compound; space group; system; functional; nearest-neighbor distance averaged over all atoms [Å]; vertical height h between the lowest and highest atoms [Å]; cell parameter a [Å]; b-axis lattice constant [Å]
ordered In0.75Ga0.25Se; #6; two-dimensional (2D) nanosheet, 1 layer; PBE+D3(BJ); 2.589; 5.375; 3.957; 6.867